DFT results

## (110)-oriented Ga2CoRu surface in Fm-3m, d_slab = 6.2 Å
r²SCAN+rVV10 results
work function φ: 4.84 eV

## (010)-oriented Pt2MgSi2 surface in C2/m, d_slab = 3.4 Å
GGA-PBEsol results
work function φ: 4.68 eV

## (010)-oriented PtTa5 surface in Cmmm, d_slab = 13.5 Å
GGA-PBEsol results
work function φ: 4.72 eV

## BaCaAs2 in P-6m2, (11-20) surface, 9.4 Å film
r2SCAN meta-GGA results
remark: doubtful
work function φ: 2.59 eV

## Pd4InSb3, thin film exposing the (010) face, ≈11-Å-thick layer with the outermost Sb substituted by P, indices in the ordered crystal's lattice basis
r2SCAN meta-GGA results
work function φ: 4.98 eV

## (100)-oriented Sn2La4O surface in I4/mmm, d_slab = 12.1 Å
HSE06 hybrid DFT results
work function φ: 2.81 eV

## (110)-oriented GaFeZr4 surface in P4/mcc, d_slab = 13.7 Å
HSE06 hybrid DFT results
work function φ: 3.06 eV

## GaAuZr, thin film exposing the (110) face, approximately 13 Å thick, with Al on the outermost Ga sites
GGA-PBEsol results
work function φ: 4.01 eV

## Mg2La3Au3Sn in Amm2, (010) surface, 6.5 Å film
HSE06 hybrid DFT results
work function φ: 2.87 eV

## CaPd2Sn in P63/mmc, (10-10) surface, 7.9 Å film
vdW-DF-C09 results
work function φ: 3.22 eV

## (100)-oriented NbRbCs2OF5 surface in I4mm, d_slab = 6.6 Å
AM05 results
work function φ: 0.47 eV

## (110)-oriented WRuO5 surface in Pmma, d_slab = 4.0 Å
N12 results
work function φ: 5.36 eV

## ZrMnGe, (001) film, about 14 Å thick (on the ordered crystal's own axes), with Hf for the outermost Zr
r2SCAN meta-GGA results
remark: doubtful
work function φ: 3.33 eV

## (110)-oriented In3Se4 surface in C2/m, d_slab = 11.4 Å
r²SCAN-L results
work function φ: 4.48 eV

## BaScAs in P4/nmm, (101) surface, 11.9 Å film
optB88-vdW results
work function φ: 2.46 eV

## (110)-oriented Au5Ta surface in P4/mmm, d_slab = 4.1 Å
r²SCAN+SOC results
work function φ: 4.94 eV